DFT results

HSE06 on r2SCAN+rVV10 geometries predicts that vacancy-compensated Tb-doped Pca2₁ HfO2, Tb on 12.5% of cation sites and vacancies on 3.12% of O sites (zero stress, one Hf28Tb4O62 SQS supercell, coherent switching path through the t-phase) (remark: not checked against measurements) has a ferroelectric switching energy barrier of 39.8 meV per formula unit.
r2SCAN-D4/SMD//B3LYP-D4 predicts that the aqueous reaction HF + H16Ge10O (SMILES [OH][Ge]12[GeH2][GeH]3[GeH2][GeH]([GeH2][GeH]([GeH2]3)[GeH2]1)[GeH2]2) → H17FGe10O (SMILES [OH][Ge]1([F])[GeH2][GeH]2[GeH2][GeH]([GeH3])[GeH2][GeH]([GeH2]2)[GeH2]1) (1 mol dm⁻³ in pure water, undissociated forms, no explicit solvent) (remark: checked against only a few measurements; the continuum hydrates HF too weakly) has a free energy of reaction ΔG_r (T = 25 °C) of -11.4 kJ mol⁻¹.
r2SCAN on HSE06 geometries gives a Ca_Y center in bixbyite Y2O3 (charge 0, spin 1/2, on the Y site with 6 O at a mean 2.28 Å, about C1 symmetry, nucleus: O with 4 Y at 2.25 to 2.33 Å, 2.84 Å from the atom with the most spin) (remark: a lower, rearranged state exists; the sign means little, as η is near 1) an e²qQ/h for ¹⁷O of 1.05 MHz.
ωB97M-V//ωB97X-D3(BJ) predicts that the gas-phase ion-pair formation e⁻ + Pd(NH2)(hfac) → Pd(NH2)⁺ + hfac⁻ + e⁻ (hfac: hexafluoroacetylacetonato) (remark: not checked against measurements) has a minimum energy thermochemically required for the reaction at 0 K of 6.79 eV.
r2SCAN+rVV10//rev-vdW-DF2 gives the reaction SiH3N(CH3)2* → N(CH3)2* + SiH3* on Ni/Si-terminated NiSi(111) precovered with 1.9 (Cp) per nm² (1.54 nm² cell) (remark: the same calculation in rev-vdW-DF2 missed its lab check on clean surfaces' barriers; a lower path, on which other bonds change too, may exist; any barrier to entering the layer is left out) an apparent activation barrier, referenced to the gas-phase reactant of -0.49 eV.
harmonic transition-state theory on r2SCAN+rVV10//rev-vdW-DF2 gives the reaction Rh(EtCp)(CO)2* → Rh(EtCp)(CO)* + CO* on Rh(111) precovered with 7.6 CO per nm² (surface cell area 1.57 nm²) (remark: the same calculation in rev-vdW-DF2 missed its lab check on clean surfaces' barriers; the slab's lower magnetic state isn't used; may be too fast, as any rise to the separated fragments isn't counted) a log10 k_f(200 °C) in s⁻¹ of 12.4, a log10 k_f(300 °C) in s⁻¹ of 12.4 and a log10 k_f(400 °C) in s⁻¹ of 12.5.
r2SCAN+rVV10//rev-vdW-DF2 predicts that atomic Cl adsorbed on Si-terminated TaSi2(10-12) precovered with 7.9 CH3O per nm² (1.53 nm² cell) (remark: the same calculation in rev-vdW-DF2 missed its lab check on clean surfaces; the surface itself rearranges; the layer rearranges into a lower form than its reference; an adsorbed state may be short-lived; the layer has a lower arrangement that the search missed; the search may have missed a lower arrangement of the layer; may include a further rebuilding of the surface) has an energy of adsorption (negative = exothermic) of -3.34 eV.
DFT-r2SCAN gives a Mg_Ta center in TaN (P-6m2) (remark: not checked against measurements) a dissolution energy of Mg with elemental bulk Mg and Ta as reference states of 2.48 eV.
BEEF-vdW + harmonic transition-state theory on rescaled rev-vdW-DF2 geometries and vibrations gives near-surface H diffusion into the Si-terminated ZrSi2(021) slab (axes c < a < b, 1.6 H atoms/nm², from its most stable site on the surface to that up to 2.58 Å deep, no tunneling) (remark: not checked against measurements) a decimal logarithm of the rate constant k in reciprocal seconds at 200 °C of 2.9, a decimal logarithm of the rate constant k in reciprocal seconds at 300 °C of 4.7 and a decimal logarithm of the rate constant k in reciprocal seconds at 400 °C of 5.9.
DFT-r2SCAN predicts that an O atom (bonded to 2 In and 1 Ga; 3.26 Å from the defect) at an O vacancy (charge +2; the missing O was bonded to 3 In; nearest metals In at 2.2 Å, In at 2.5 Å, In at 3.1 Å, Ga at 3.5 Å and In at 3.5 Å) in amorphous In-Ga-Zn oxide (In:Ga:Zn = 3:1:1) (remark: such values missed their lab check; a learned potential made the glass) has a ¹⁷O quadrupole coupling constant (C_Q) of 4.40 MHz and an EFG asymmetry parameter η of 0.83.
HISS predicts that the H_i-V_In complex in ZnGaInO4 (P2/m) (with an ordered cation distribution, In sublattice site surrounded by 6 O at 2.19 Å on average, net spin moment 2 μB when the charge is +2 and 1 μB when it is +1) (remark: the same atoms are lower as another defect; one vibration describes it poorly; other motions may carry the capture; from an extrapolated curve; such barriers missed their lab check, and real ones can be far lower) has a Marcus barrier for conduction-band electron capture by the +2 charge state of 0.07 eV.
DD-r2SCAN + one-dimensional multiphonon theory with HSE06 coupling predicts that the V_C-B_C complex in 4H-SiC (kk configuration on C sites, total magnetic moment 0 μ_B for q = +1 and 1 μ_B for q = 0) (remark: from an extrapolated curve; other routes probably dominate; such values missed their lab check badly, and real capture can be far faster) has a direct nonradiative multiphonon electron capture cross section at T = 300 K, initial charge state +1 of 9.5e-18 cm².
HSE06 on r2SCAN geometries predicts that ZnO:P (P63mc, [P] = 2.6×10²¹ cm⁻³, 6.25% of Zn sites) (neutral-dopant supercell, cell held at the pristine r2SCAN lattice, mirror-only site symmetry, spin-orbit coupling omitted) (remark: not checked against measurements; the valence band edge is ill-defined) has a calculated ⟨E⟩ − E_VBM of the P p gap level of 0.36 eV, a calculated low-energy edge of the P p gap level, E − E_V of 0.25 eV, a calculated top of the P p level in the gap, above the valence band edge of 0.43 eV, a filling fraction of the gap level with P p character of 100 % and a P character of the P p-like in-gap state of 30 %.
DFT-HSE06 gives the F_i-S_Si complex in Si (charge 0, spin 1/2, about Cs symmetry, nucleus: S with 3 Si at 2.31 Å and 1 F at 2.47 Å, part of the defect, 2.31 Å from the atom with the most spin) (remark: probably depends on the cell's size; sensitive to the k-mesh; the isotropic part lacks core polarization) an A_iso(³³S) of 104 MHz and a dipolar part T of the ³³S hyperfine tensor (A∥ = A_iso + 2T) of 3.50 MHz.
PBE0-D3(BJ)//ωB97X-D3(BJ) gives SbCl3(tetrahydrofuran) → SbCl3 + tetrahydrofuran, isolated molecules (thf: tetrahydrofuran) (remark: not checked against measurements) a bond dissociation energy D_0 of 0.45 eV.
rev-vdW-DF2 predicts that the reaction Ir(MeCp)(cod)* + O* → Ir(MeCp)* + cyclo[CH(O)CH2CH2CHCHCH2CH2CH]* on Ir(111) precovered with 7.4 O per nm² (1.61 nm² cell, cod: 1,5-cyclooctadiene) (remark: DFT didn't follow the whole path) has an Ir–C distance in the transition state, breaking bond of 2.13 Å, a forming C-O bond distance at the TS of 3.10 Å, a rigid-slab imaginary frequency at the first-order saddle point, given as a positive number of 113 cm⁻¹, a transition-state net Bader charge of the adsorbate of 0.01 e and a ΔZPE‡ (forward) of -0.04 eV.
r2SCAN-D4//ωB97X-D3(BJ) gives the reactant complex of the gas-phase protolysis WH2Cp2 + HBr → WH2CpBr + CpH (singlet) (remark: not checked against measurements) an enthalpy at 298 K with respect to the infinitely separated reactants of -39.3 kJ mol⁻¹.
HSE06 (relaxed in HSE06) gives F on O's site in amorphous In-Ga-Zn oxide (In:Ga:Zn = 2:3:1) (at an O site originally bonded to Ga at 1.88 Å, Ga at 2.02 Å, Zn at 2.12 Å, In at 2.22 Å) (remark: a learned potential made the glass; not checked against measurements; one site in one model; includes a lasting rearrangement of the glass) a Fermi level, counted upwards from the conduction band minimum, at which the ion takes two electrons and parts into a neutral O vacancy and a distant ion (charge +1) of 0.72 eV.
DFT-HSE06 predicts that interstitial oxygen close to the interface between Al2SiO5 and GaN(0001) (1.3 Å into a-Al2SiO5, interface 2 = N-face (000-1) GaN in contact with Al2SiO5, 2 Al + 1 Si bonding in the +2 charge state, 3 Al bonding in the -2 charge state) (remark: one site in one model; the defect moves or rebonds away from this site; this method missed its lab check) has a Fermi-contact term A_iso for N-14, atom of highest spin density, q = +2 of 19.0 MHz.
HSE06//r2SCAN+rVV10 gives a single H atom adsorbed on clean MgO(100) (remark: the same calculation in r2SCAN+rVV10 missed its lab check on barriers) a lowest hopping diffusion barrier of 0.423 eV.
PBEsol on HSE06 geometries gives the Cl_O-C_O complex in baddeleyite (ZrO2) (charge 0, spin 1/2, on the O site with 4 Zr at a mean 2.21 Å and the O site with 3 Zr at a mean 2.09 Å, about C1 symmetry, nucleus: O with 3 Zr at 2.04 to 2.18 Å, 4.27 Å from the atom with the most spin) (remark: this charge is never the stable one; the sign means little, as η is near 1) an e²qQ/h for ¹⁷O of 0.35 MHz.
PBE0-D3(BJ) on r2SCAN+rVV10 geometries predicts that the reaction Nb-O + HBr → Nb-Br + H-O of one molecule with one Nb-O bond in vitreous Nb2O5 (lowest of all such bonds tested) (remark: the same calculation in r2SCAN+rVV10 missed its lab check on reaction energies; a learned potential made the glass; the search is unsure in glasses with a metal; the attacked bond doesn't fully break) has a net reaction energy E_rxn (reference: molecule in vacuum and empty glass matrix, negative values favorable) of -1.08 eV.
r2SCAN+rVV10 predicts that the reaction Ge-Ge + H2O → Ge-OH + H-Ge of one molecule with one Ge-Ge bond in vitreous GeSe (cleaving one typical 2.56 Å bond, attacked Ge center with 1 Se and 2 Ge ligands, leaving Ge with 1 Se and 3 Ge, angles to the bond at the leaving atom 98°, 128° and 132°) (remark: not checked against measurements; a learned potential made the glass; other bonds change too; includes a lasting rearrangement of the glass) has a pre-reaction complex (PRC) formation energy from the free gas molecule and the empty glass host of -0.11 eV.
DFT (LDA) gives AbA BcB-stacked Janus bilayer WSSe (Se-W-S/S-W-Se) (under 4 GPa of vertical compressive stress, atomic planes lettered upward, capitals mark anions) (remark: not checked against measurements) a VBM energy with the top-side vacuum level set to zero of -4.443 eV and an E_CBM w.r.t. the vacuum above the top surface of -3.766 eV.
r2SCAN+rVV10 gives holmium-doped Hf0.5Zr0.5O2, monoclinic P21/c polymorph, 12.5% cation-site substitution, 3.12% of O sites vacant as compensation (zero pressure, one Hf14Zr14Ho4O62 SQS) a mean Born dynamical charge of Ho of 3.92 e, a mean Born dynamical charge of Hf of 5.12 e, a mean Born dynamical charge of Zr of 5.18 e and a mean Born dynamical charge of O of -2.58 e.
DFT-HSE06 predicts that a Ge atom (bonded to 3 O at 1.75 to 1.78 Å and 1 Ge at 2.77 Å; 1.4 Å from the defect's centre; 2.7 Å into the amorphous GeO2 from the interface) at an O vacancy (charge 0; 3.5 Å into the amorphous GeO2 from the interface) in a stack of GeO2-on-germanium system with (001) substrate orientation (remark: one small model of the interface) has a ground-state intrinsic atomic orbital (IAO) charge on the germanium atom of 1.25 e.
r2SCAN ΔSCF on r2SCAN+rVV10 geometries gives a C atom (in C4H10AlO; bonded to 3 H and Al) of the adsorbed product of the step O-H* + AlMe2(OiPr) → O-AlMe(OiPr)* + CH4 on chlorinated α-Al2O3(0001), with 5.1 terminal Cl and 5.1 bridging OH per nm² (adsorbate coverage of 0.73 per nm²) (remark: not checked against measurements; the product may have lower forms) a shift in C 1s binding energy from that of C bonded to 3 H and Al in dimethylaluminum isopropoxide (DMAI) vapor of 0.02 eV, an initial-state part of the C 1s shift (relative to C bonded to 3 H and Al in gaseous AlMe2(OiPr)) of 1.22 eV and a relaxation (final-state) contribution to the C 1s core-level shift relative to C bonded to 3 H and Al in gaseous (CH3)2AlOCH(CH3)2 of -1.20 eV.
HSE06 on r2SCAN geometries gives interstitial Ge in amorphous ZrO2 (ensemble mean over amorphous models, lowest-energy site in each) (remark: not checked against measurements; a learned potential made the glass; charge or spin leaves the guest in some cells) an E(2+/0) - E_VBM of 3.95 eV.
r2SCAN+rVV10 gives the etch step *Ga + *AsH + HF(g) + HF(g) → *Ga-F + *AsH-H + HF(g) (HF splitting its H-F bond over Ga and AsH, with a second HF as the proton's relay) on GaAs(100)-(2×2), ending in As dimers with one H each (1.28 nm² surface cell) a length of the Ga–F bond formed in the reaction, in the product geometry of 2.04 Å and a length of the As–H bond formed in the reaction, in the product geometry of 1.52 Å.
DFT-HSE06 predicts that the H_i-W_Hf complex in ZrHfO4 (Pc) (polar orthorhombic phase, Hf and Zr in alternate (001) planes, charge 0, spin 1/2, about C1 symmetry, nucleus: Zr with 7 O at 2.04 to 2.26 Å, 3.49 Å from the atom with the most spin) (remark: hardly checked against measurements for such a metal; the isotropic part lacks core polarization) has a ⁹¹Zr anisotropic hyperfine coupling constant b (A∥ = a + 2b) of 0.40 MHz.
DFT-r2SCAN predicts that an In atom (with a share of the trapped electrons; neighbours O at 2.14, 2.21 and 2.22 Å; nearest metal In at 2.86 Å; 5.94 Å from the defect) at interstitial H (charge -1; as a hydroxyl; nearest metals Ga at 2.4 Å, Ga at 2.5 Å, Ga at 2.6 Å, Ga at 3.0 Å and In at 3.1 Å) in amorphous In-Ga-Zn oxide (In:Ga:Zn = 1:4:1) (remark: such values missed their lab check, which had only other elements; a learned potential made the glass; metals trap two of the electrons, and in HSE06 such forms are almost never as stable as charge +1) has a nuclear quadrupole interaction constant C_Q(¹¹⁵In) of -271 MHz and an EFG asymmetry parameter η of 0.43.
harmonic transition-state theory on r2SCAN+rVV10//rev-vdW-DF2 predicts that the dissociation of adsorbed CH2C(C)O into adsorbed CHC(C)O and H on the Al/Ru-terminated RuAl(110) surface (remark: the same calculation in rev-vdW-DF2 missed its lab check on barriers; the slab's lower magnetic state isn't used) has a log10 k_f(200 °C) in s⁻¹ of 2.8, a log10 k_f(300 °C) in s⁻¹ of 4.6, a log10 k_f(400 °C) in s⁻¹ of 5.8 and a log10(k_rev/s⁻¹) at 300 °C, per site at unit coverages of 4.9.